Ti-Cu-Zn compound Ti₃CuZn₂ (P4/mmm), neutral interstitial hydrogen (Hᵢ), 24-site supercell, all Δμ = 0 relative to the elemental phases by MACE-MPA-0 (machine-learned potential) → formation energy E_f -0.49 eV
Ca-Ir-In-Sn compound Ca₂Ir₂InSn₃ (Cm), (010) face, 8.7 Å thick layer by HSE12s → DOS near EF (about ±0.2 eV) 0.459 states/eV per atom
ordered AlP₀.₅Sb₀.₅ (112̄0) surface (R3m), 8.2 Å thick layer by DFT-PBEsol → IP 5.13 eV
ZrMoCN (P3), tin replacing zirconium (SnZr) (3-fold site), 1 in every 9 substituted by HSE12s → DOS near EF (about ±0.4 eV) 0.309 states/eV per atom
Nb4AuSiC2 (P-6m2), neutral Si-on-C antisite, 32-atom cell, from the pure elements by DFT-HSE06 (remark: doubtful: it includes the strain energy of another functional's geometry) → formation energy E_f 3.02 eV
Pd₈SbP₂ (C2/m) by DFT-r2SCAN → ΔEf -0.49 eV per atom
Pd2PtSn2 (Cmc21), (100) surface, 8.6 Å film by DFT-r2SCAN → average distance from each atom to its closest neighbor 2.672 angstrom, vertical distance between the film's topmost and bottommost nuclei 6.700 angstrom, min. internuclear distance 2.616 angstrom
barium gold germanide (BaAuGe) (P6₃/mmc), rubidium replacing barium (RbBa), Rb doping level: 12.5% by DFT-r2SCAN → unit-cell edge length a 4.441 angstrom, lattice parameter c 9.965 angstrom, average bond length at the dopant site (12 nearest neighbors) 3.637 angstrom, change in cell volume per atom 0.665 %